Formula  Symmetry  Functional  Result
Pd9LaSr2  P6_3/mmc, #194  r2SCAN  nearest-neighbour Pd–Pd distance 2.70 Å; nearest-neighbour La–Pd distance 3.13 Å; nearest-neighbour Sr–Pd distance 3.13 Å
Pd2RhNb  I4/mmm, #139  r2SCAN  nearest-neighbour Nb–Rh distance 2.72 Å; nearest-neighbour Pd–Pd distance 2.72 Å
Na2SrOsO6  P21/c  r2SCAN  nearest-neighbour Os–O distance 1.84 Å; nearest-neighbour Na–O distance 2.33 Å; nearest-neighbour Sr–O distance 2.41 Å
In3PtBa2  Cm, #8  r2SCAN  nearest-neighbour Pt–In distance 2.78 Å; nearest-neighbour Ba–In distance 3.47 Å; nearest-neighbour Ba–Pt distance 3.52 Å
Al2CuRh  P4/mmm, #123  r2SCAN  nearest-neighbour Cu–Al distance 2.57 Å; nearest-neighbour Rh–Al distance 2.57 Å
Cs2PaBr5Cl  I4mm  r²SCAN+rVV10  nearest-neighbour Pa–Cl distance 2.63 Å; nearest-neighbour Pa–Br distance 2.79 Å; nearest-neighbour Cs–Br distance 3.87 Å
GaIn2BiS6  C2/c, #15  r²SCAN+rVV10  nearest-neighbour Ga–S distance 2.27 Å; nearest-neighbour In–S distance 2.47 Å; nearest-neighbour Bi–S distance 2.80 Å
RuYGeSi  P2_1/m, #11  r2SCAN  nearest-neighbour Ru–Si distance 2.32 Å; nearest-neighbour Ru–Ge distance 2.41 Å; nearest-neighbour Y–Si distance 2.93 Å
Pt4BaGe12  Im-3, #204  r2SCAN  nearest-neighbour Ge–Ge distance 2.50 Å; nearest-neighbour Pt–Ge distance 2.52 Å; nearest-neighbour Ba–Ge distance 3.38 Å
HfTlCsF6  P312, #149  r2SCAN  nearest-neighbour Hf–F distance 2.01 Å; nearest-neighbour Tl–F distance 2.76 Å; nearest-neighbour Cs–F distance 3.04 Å
CeTe2  P4/nmm, #129  r²SCAN+rVV10  nearest-neighbour Te–Te distance 3.19 Å; nearest-neighbour Ce–Te distance 3.29 Å
Cr3Mn3Se8  R-3m, #166  r2SCAN  nearest-neighbour Mn–Se distance 2.50 Å; nearest-neighbour Cr–Se distance 2.56 Å